SrCAs2 (R-3m) | GGA-PBEsol | effective mass of electrons: 0.20 m_0
defect chalcopyrite HgGa2S4 (I-4) | GGA-PBEsol | effective mass of electrons: 0.18 m_0
ScAlN2 (#166), -0.8% biaxial strain in the (0001) plane | GGA-PBEsol | effective mass of electrons: 0.35 m_0
dolomite CaMgC2O6 (#148), -1% biaxial strain in the (0001) plane | GGA-PBEsol (remark: doubtful) | effective mass of electrons: 1.84 m_0
cubic Li3Sb, +1.6% uniaxial strain along [110], other dimensions held | GGA-PBE (remark: doubtful) | effective mass of electrons: 0.37 m_0
rorisite (CaFCl), +3% biaxial strain in the (001) plane, other dimensions held | GGA-PBEsol | effective mass of electrons: 0.68 m_0
LaOCl (P4/nmm) | GGA-PBEsol | effective mass of electrons: 0.70 m_0
Cs3KCl4 (Pm-3m) | GGA-PBE | effective mass of electrons: 0.45 m_0
BN (F-43m), +2.4% uniaxial strain along [110] | DFT-LDA | effective mass of electrons: 0.39 m_0
MgGeN2 (R-3m), -1.5% biaxial strain in the (0001) plane | GLLB-SC | effective mass of electrons: 0.47 m_0
HfSiO4 (#141), at 3 GPa | GLLB-SC (remark: doubtful) | effective mass of electrons: 2.21 m_0
zinc-blende BP (#216), at 2 GPa | GFN1-xTB (tight binding) | effective mass of electrons: 0.52 m_0 [experiment: BP (zincblende, F-43m) at ambient pressure: electron mass 0.67 m_e (300 K)]
Y2ScGaN4 (R-3m) | GGA-PBEsol | effective mass of electrons: 0.30 m_0
BeZnS2 (#115), +0.5% uniaxial strain along [100] | PW91 | effective mass of electrons: 0.42 m_0
NbFeAs (F-43m) | GGA-PBEsol | effective mass of electrons: 0.29 m_0
CaMg2Sb2 (#164), -1% biaxial strain in the (0001) plane | GGA-PBEsol | effective mass of electrons: 0.30 m_0
GaP | GGA-PBEsol | effective mass of electrons: 0.32 m_0 [experiment: electron mass 0.25 m_e (n-type, cyclotron mass, B along [100], pulsed-field cyclotron resonance)]
InScN2 (P3m1) | GGA-PBEsol | effective mass of electrons: 0.20 m_0
zinc-blende CuI | DFT-LDA | effective mass of electrons: 0.14 m_0 [experiment: electron mass 0.33 m_e (from emission band temperature shift, exciton-electron collision emission)]
ceria (CeO2), +2% uniaxial strain along [111] | WC (remark: doubtful) | effective mass of electrons: 3.30 m_0
YScGaN3 (#156) | GGA-PBE | effective mass of electrons: 0.36 m_0
CdP2O6 (#162), on the lattice of CdAs2O6 | GGA-PBEsol | effective mass of electrons: 0.28 m_0
rutile SnO2 (#136), at 6 GPa | GLLB-SC | effective mass of electrons: 0.26 m_0 [experiment: SnO2 (P42/mnm) at ambient pressure: electron mass 0.3 m_e (density-of-states)]
BaAlGeH (#156) | GGA-PBEsol | effective mass of electrons: 0.26 m_0
2H-SnS2, -2% biaxial strain in the (0001) plane | optB86b-vdW | effective mass of electrons: 0.39 m_0
CsRbO6Br2 (#160) | PBEsol+D3(BJ) | effective mass of electrons: 0.87 m_0
chalcopyrite-type LiPN2, +2% uniaxial strain along [100] | GGA-PBE | effective mass of electrons: 0.46 m_0
InBN2 (#115) | MS2 | effective mass of electrons: 0.17 m_0
ZrCO4 (I41/amd) | GGA-PBEsol (remark: doubtful) | effective mass of electrons: 3.14 m_0
In2AlPAs2 (I-4m2) | GGA-PBEsol | effective mass of electrons: 0.05 m_0
RbO (#194) | GLLB-SC | effective mass of electrons: 1.36 m_0
ZnSiN2 (#156), +2% biaxial strain in the (10-10) plane, other dimensions held | GLLB-SC | effective mass of electrons: 0.25 m_0